Compound	Symmetry	System	Theory	Remark	Highest-frequency Γ mode without LO–TO splitting [cm-1]
Ga$_4$AlPAs$_4$	No. 160	-	GFN1-xTB (tight binding)	without LO-TO splitting	396
LiCuGa$_2$Se$_2$S$_2$	No. 5	(010) biaxial strain, ε = +1.2%	r²SCAN	without LO-TO splitting	383
Ag$_2$SiSe$_3$	No. 15	-	PET-OMat-S (machine-learned potential)	without LO-TO splitting	409
LiY$_2$AuO$_2$Te$_2$	No. 115	uniaxially strained by +2.4% along [100]	r²SCAN	without LO-TO splitting	467